Simulation summary

Compound & Case & Functional & Remark & Result \\
\hline
m-HfO$_{2}$ & $\mathrm{Sn_{Hf}}$–$\mathrm{Sn_{Hf}}$, in its lowest form at each charge & DD-r2SCAN & its two charges lie on unlike sites or axes; not checked against measurements & (0/2-) charge transition level above the VBM 5.13 eV; pressure coefficient of the (0/-2) transition level relative to the valence band maximum 58 meV/GPa; pressure coefficient of the (0/-2) transition level relative to the conduction band, as depth below the CBM -50 meV/GPa \\
rhombohedral perovskite LaAlO$_{3}$ & $\mathrm{H_{i}}$, net spin 1 μB at charge 0 and 0 μB at charge -1 & r2SCAN & one charge is never the lowest (negative U); this method missed its lab check & (0/-) charge transition level above the VBM 2.50 eV; (0/-) charge transition level below the CBM 1.89 eV \\